Calculated properties

HISS predicts that a C dangling bond (backed by three Si) with added NH2 near the interface of SiO2 on the polar faces of 4H-SiC (d = 0.9 Å into 4H-SiC, interface 2: SiO2/C-face 4H-SiC(000-1)) (remark: one site in one model; the site was built around H, so may be tight; a lower structure may be missing; not checked against measurements) has a free-radical NH2 binding energy (positive for binding), total charge +1 unchanged of 3.70 eV, a free-radical NH2 binding energy (positive for binding), total charge 0 unchanged of 2.81 eV, a binding energy (positive if bound) relative to a free NH2 radical (Fermi level at the VBM of 4H-SiC) of 3.61 eV, a binding energy (positive if bound) relative to a free NH2 radical (Fermi level at mid-gap of 4H-SiC) of 2.81 eV and a binding energy (positive if bound) relative to a free NH2 radical (Fermi level at the CBM of 4H-SiC) of 1.41 eV.
DFT-r2SCAN gives a Si dangling bond (backed by three Si) with added NH2 near the interface of HfO2 on Si(001) (in the silicon, 0.6 Å away from interface 1 with HfO2, top (001) face) (remark: one site in one model; the site was built around H, so may be tight; a lower structure may be missing; the passivant also bonds to other atoms; not checked against measurements) a free-radical NH2 binding energy (positive for binding), total charge 0 unchanged of 3.23 eV, a binding energy (positive if bound) relative to a free NH2 radical (Fermi level at the VBM of Si) of 3.23 eV, a binding energy (positive if bound) relative to a free NH2 radical (Fermi level at mid-gap of Si) of 3.23 eV and a binding energy (positive if bound) relative to a free NH2 radical (Fermi level at the CBM of Si) of 3.10 eV.
DFT-r2SCAN predicts that a Si dangling bond (backed by three Si, a model of the Pb1 centre) with added NH2 near the interface of SiO2 on (001) silicon (z = 0.7 Å into Si, with z = 0 at interface 2) (remark: one site in one model; the site was built around H, so may be tight; a lower structure may be missing; not checked against measurements) has a free-radical NH2 binding energy (positive for binding), total charge 0 unchanged of 3.72 eV, a binding energy (positive if bound) relative to a free NH2 radical (Fermi level at the VBM of Si) of 3.72 eV, a binding energy (positive if bound) relative to a free NH2 radical (Fermi level at mid-gap of Si) of 3.72 eV and a binding energy (positive if bound) relative to a free NH2 radical (Fermi level at the CBM of Si) of 3.65 eV.
DFT-HSE06 predicts that a Si dangling bond (backed by three Si, a model of the Pb1 centre) with added NH2 near the interface of Si4O5N2 on (001) silicon (z = 1.1 Å into Si, with z = 0 at interface 2) (remark: one site in one model; the site was built around H, so may be tight; a lower structure may be missing; not checked against measurements) has a free-radical NH2 binding energy (positive for binding), total charge 0 unchanged of 2.90 eV, a binding energy (positive if bound) relative to a free NH2 radical (Fermi level at the VBM of Si) of 2.77 eV, a binding energy (positive if bound) relative to a free NH2 radical (Fermi level at mid-gap of Si) of 2.90 eV and a binding energy (positive if bound) relative to a free NH2 radical (Fermi level at the CBM of Si) of 2.90 eV.